According to r2SCAN, CuInGeS4 [I-4, No. 82] (remark: signs depend on the cell's orientation) has an ionic part of the EO coefficient r51 of -0.01 pm/V, an ionic part of the EO coefficient r13 of 0.27 pm/V, an ionic part of the EO coefficient r41 of -1.41 pm/V and an ionic part of the EO coefficient r63 of -1.09 pm/V.